Computed values

r²SCAN+rVV10 gives SnNi2SeS2 (space group No. 12) a volume of 17.4 Å3/atom.
MACE-MPA-0 (machine-learned potential) gives intermetallic Fe2Mn5 (space group No. 71) a softest optical mode frequency at q = 0 (negative if unstable) of 62.13 1/cm.
PET-MAD-S 1.6 (machine-learned potential) gives Cd6Zn2Se5Te3 (space group No. 156) a softest optical mode frequency at q = 0 (negative if unstable) of 14.76 1/cm.
LDA predicts that the scandium zirconium titanium silicide ScZr4TiSi4 (space group No. 83) has a volume of 17.4 Å3/atom.
mBJ gives the yttrium scandium titanium oxide Y2ScTiO6 (space group No. 148) a magnetic moment per atom of 0.10 Bohr magnetons per atom.
r²SCAN gives In2Ga5P6Sb (space group No. 160) ((0001) biaxial strain, ε_∥ = +2.25%, ε_⊥ = 0) (remark: doubtful: the gap is so narrow that the bands may be crossed or inverted) a calculated energy band gap of 0.14 eV.
BEEF-vdW predicts that the magnesium cobalt manganese boride MgCoMn2B (space group No. 123) has a magnetic moment per atom of 1.22 Bohr magnetons per atom.
GGA-PBEsol gives intermetallic TiNbNi2Al4 (space group No. 25) (remark: without LO-TO splitting) a highest phonon wavenumber at q = 0 (without LO–TO splitting) of 386 1/cm.
AM05 gives the tantalum niobium nitride TaNbN2 (space group No. 164) (biaxial ε_∥ = +1.5%, (11-20) plane) a volume of 10.9 Å3/atom.
r²SCAN gives Zn4Sb2S (space group No. 139) a crystal density of 5.688 g cm⁻³, a mean nearest-neighbor separation of 2.421 Å, a unit-cell parameter a of 4.883 Å, a cell parameter along the c axis of 13.15 Å and a ⟨d⟩ from the Zn site to its 2 NNs of 2.438 Å.
MACE-MPA-0 (machine-learned potential) predicts that Y3Ni2Hg3 (space group P-62m) has a ΔE_f of -0.46 eV per atom.
r²SCAN gives MnNiSe2O8 (space group No. 164) (remark: not the ground state; doubtful) a m_h* (harmonic average over directions) of 3.444 m_0.
GGA-PBEsol gives intermetallic V4W (space group No. 166) (at 1.5 GPa) an average DOS within approximately ±0.2 eV of the Fermi level of 1.381 states/eV per atom.
LDA (VWN) gives In2AlAs2Sb (space group No. 164) (at the lattice parameters of In2AlP2Sb) an average DOS within approximately ±0.2 eV of the Fermi level of 0.441 states/eV per atom.
OFR2 gives intermetallic Ti5In4Al (space group No. 123) (remark: doubtful: it includes the strain energy of another functional's geometry) a ΔE_f of -0.27 eV per atom.
PBE0-1/3 gives the magnesium gold indium sulfide Mg2AuInS4 (space group No. 121) ((001) biaxial strain, ε_∥ = +3%, ε_⊥ = 0) a calculated minimum direct band gap of 3.290 eV.